Computed values

PrCdTl (P6₃/mmc, hexagonal)
functional: r2SCAN meta-GGA
wavelength (dip in reflectance): 460 nm
reflectance (dip in reflectance): 50 %

La₆CoSn₂ (Fm3̄m, cubic)
functional: r2SCAN meta-GGA
wavelength (dip in reflectance): 530 nm
reflectance (dip in reflectance): 43 %

Cu₃BSe₄ (I4̄2m, tetragonal)
functional: r2SCAN meta-GGA
wavelength (dip in reflectance): 540 nm
reflectance (dip in reflectance): 4 %

VIrAl₂ (P4/mmm, tetragonal)
functional: r2SCAN meta-GGA
wavelength (dip in reflectance): 480 nm
reflectance (dip in reflectance): 47 %

Ba3Ir4Si16 (I4/mmm)
functional: r2SCAN meta-GGA
wavelength (dip in reflectance): 440 nm
reflectance (dip in reflectance): 41 %

Sc2Pd3Sn2 (R3m)
functional: r2SCAN meta-GGA
wavelength (dip in reflectance): 480 nm
reflectance (dip in reflectance): 37 %

BaSn₄Bi₂ (C2/m, monoclinic)
functional: r2SCAN+rVV10
wavelength (dip in reflectance): 480 nm
reflectance (dip in reflectance): 68 %

Sc₂Zn₁₅Ga₂ (R3̄m, rhombohedral)
functional: r2SCAN meta-GGA
wavelength (dip in reflectance): 660 nm
reflectance (dip in reflectance): 59 %

SmPdCd (P6̄2m, hexagonal)
functional: r2SCAN meta-GGA
wavelength (dip in reflectance): 440 nm
reflectance (dip in reflectance): 45 %

Sc₆Ni₅Ru (Cmmm, orthorhombic)
functional: r2SCAN meta-GGA
wavelength (dip in reflectance): 550 nm
reflectance (dip in reflectance): 33 %

LaNiIn (C2/m, monoclinic)
functional: r2SCAN meta-GGA
wavelength (dip in reflectance): 540 nm
reflectance (dip in reflectance): 48 %

Ga12Al6Ge (R-3)
functional: r2SCAN meta-GGA
wavelength (dip in reflectance): 460 nm
reflectance (dip in reflectance): 77 %

IrSi₂ (Cmce, orthorhombic)
functional: r2SCAN meta-GGA
wavelength (dip in reflectance): 450 nm
reflectance (dip in reflectance): 31 %

Ba₂PdPt₄As₃ (P4̄m2, tetragonal)
functional: r2SCAN meta-GGA
wavelength (dip in reflectance): 620 nm
reflectance (dip in reflectance): 43 %

Mg3NiAl3Si2 (P-62m)
functional: r2SCAN meta-GGA
wavelength (dip in reflectance): 520 nm
reflectance (dip in reflectance): 55 %

ZrPd₂Cd (Fm3̄m, cubic)
functional: r2SCAN meta-GGA
wavelength (dip in reflectance): 660 nm
reflectance (dip in reflectance): 33 %